First-principles data

| Formula | Space group | System | Theory | Remark | Result |
|---|---|---|---|---|---|
| Hf2Ti2Al3 | Cmmm, No. 65 | neutral aluminum on the titanium site (AlTi), 28-site supercell, all Δμ = 0 relative to the elemental phases | mBEEF | doubtful: it includes the strain energy of another functional's geometry | defect formation enthalpy ΔHf 0.63 eV |
| MgNi2In | - | (10-10)-oriented film, film thickness ~11 Å, plane indexed on the ordered lattice, Ga replacing the outermost In atoms | r2SCAN | - | electronic density of states near the Fermi level (within about 0.2 eV) 0.707 states/eV per atom |